## Y4ZrN5 (space group I4/m), (001) surface
r2SCAN results
r2SCAN molecular adsorption energy of NH$_3$: -0.67 eV

## Mn3GaC (space group Pm-3m), (100) surface
r2SCAN results
r2SCAN molecular adsorption energy of NH$_3$: -1.17 eV

## ordered TbSe$_{0.5}$S$_{0.5}$ (space group #160), (01-12)-oriented surface
r2SCAN results
r2SCAN molecular adsorption energy of NH$_3$: -1.02 eV

## CaCo$_2$Si$_3$ (calcium cobalt silicide) (space group #63), (100)-oriented surface
r2SCAN results
r2SCAN molecular adsorption energy of NH$_3$: -0.82 eV

## orthorhombic dinickel germanide, (100)-oriented surface
r2SCAN results
r2SCAN molecular adsorption energy of NH$_3$: -1.12 eV

## La-Zn-In compound LaZn$_3$In (space group #107), (110)-oriented surface
r2SCAN results
r2SCAN molecular adsorption energy of NH$_3$: -0.95 eV

## HfMoSi (space group Pnma), (101) surface
r2SCAN results
r2SCAN molecular adsorption energy of NH$_3$: -1.37 eV

## ordered CoGa$_{0.5}$Al$_{0.5}$ (space group #123), (110)-oriented surface
r2SCAN results
r2SCAN molecular adsorption energy of NH$_3$: -0.68 eV